Q: What does r²SCAN+D3(BJ) give for a neutral missing sulfur atom (VS) (site 4 of 5) in ordered MoS1.25Te0.75 in P3m1 (36-atom supercell)?
A: The average displacement of first-nearest-neighbor atoms away from the defect site is 0.044 Å and the maximum host-atom displacement is 0.132 Å.

Task: estimate the MACE-MPA-0+D3(BJ) (machine-learned potential) result for ordered GaTe0.25S0.25Se0.5 in P3m1.
Answer: G_VRH 18.13 GPa, Young's modulus E in the Hill approximation 45.69 GPa, highest phonon frequency at q = 0 for the cell used in the calculation 297.3 cm^-1, formation energy referenced to the P-6m2 phases of Ga2TeSe and Ga2SSe 19.35 meV atom⁻¹ and VRH Poisson's ratio 0.260

Task: estimate the PBE0@PBE result for a GaAl2Sb3(11-20) slab in P3m1 (4.4 Å thick).
Answer: calculated Eg^dir 2.599 eV

Q: What does DFT (PBE) give for a hcp titanium(11-20) slab (4.4 Å thick)?
A: The surface energy σ is 1.87 J/m².
Experimentally, Ti (P63/mmc) has a mean surface energy of 1.7 J/m².